Simulation summary

[r2SCAN+D3(BJ)] VPdAu (space group I4mm) (remark: doubtful: it includes the strain energy of another functional's geometry): ΔEf = -0.14 eV atom⁻¹